- Al₂LaO₆Sc (space group #44), biaxially strained by +0.8% in the (001) plane: vdW-DF m_e* 1.76 m₀
- Al₃MnSr (space group #221): SevenNet-l3i5 (machine-learned potential) volume per atom 21 Å^3/atom
- SrGeS3 (space group Pm-3m): vdW-DF2 DOS within ~0.2 eV of E_F 0.661 states/eV per atom, Hill-averaged shear modulus G_H 20.47 GPa, Hill Young's modulus E_H 53.43 GPa, elastic tensor component C11 86.64 GPa, elastic tensor component C12 25.25 GPa, elastic tensor component C44 15.52 GPa
- Al₆Cr₆Mn (space group #71): DFT (PBEsol) DOS within ~0.4 eV of E_F 0.840 states/eV per atom, largest on-site spin moment 3.285 μB
- Al₂Co₄GeSi₃ (space group #8): DFT (r2SCAN) shortest Ge–X distance (X in the first shell) 2.286 Å, longest Ge bond length in the first coordination shell 2.805 Å
- CoFe₆Ni (space group #65), under +2.25% shear between [010] and [100]: hybrid DFT (HSE06) DOS within ~0.2 eV of E_F 0.427 states/eV per atom, spin polarization near the Fermi level -47.76 %, largest on-site spin moment 3.115 μB, strain energy 1.594 meV/atom, shear stress σ_s 1.645 GPa
- AlAu₂InO₄ (space group #166): hybrid DFT (HSE06) formation enthalpy -1.4 eV per atom
- InNY₃ (space group #221): DFT (r2SCAN) (remark: doubtful: two programs disagree under PBEsol) average nearest-neighbor distance 2.604 Å, mean bond length between the In site and its 12 nearest neighbours 3.401 Å